DFT results

| crystal | space group | method | result |
|---|---|---|---|
| BaCa2Ag2 | Cmc2_1, #36 | r²SCAN | 450 nm reflectance 52 %; 550 nm reflectance 59 %; 633 nm reflectance 74 %; 650 nm reflectance 75 % |
| K2Ba(SO4)2 | R-3m, #166 | r2SCAN + spin-orbit coupling | spin splitting of the valence band 0.00 meV; valence-band spin-splitting coefficient α 0.00 eV Å; conduction-band spin splitting Δ_c 0.00 meV; spin-splitting strength α in the conduction band 0.00 eV Å |